First-principles data

Compound  Theory  Longest C-H bond length within the adsorbate [Å]  C-C bond length within the adsorbate [Å]
C2H6 adsorbed on the Ir (100) facet  rev-vdW-DF2  1.12  1.52